- ordered ZnIn0.5Ga1.5O4 (R-3m): M06-SX computed bandgap 4.18 eV
- In4SnO8 (C2/m), -0.8% uniaxial strain along [001]: DFT (r2SCAN) E_strained − E_unstrained 0.316 meV/atom, uniaxial stress (tension positive) -0.714 GPa